According to r2SCAN+U, MnLi2Br4 (Cmmm) has a mean local plus induced spin moment per Mn atom of 5 μ_B.

At the r2SCAN+U+rVV10 level, VOBr (vanadium(III) oxide bromide) (Pmmn) shows a mean local plus induced spin moment per V atom of 2 μ_B.

At the r2SCAN level, Ga3Pt12Mo (P4/mmm) shows a mean local plus induced spin moment per Mo atom of 0.64 μ_B.

According to r2SCAN+rVV10, RuTl2Cl6 (I4/mmm) has a mean local plus induced spin moment per Ru atom of 2 μ_B.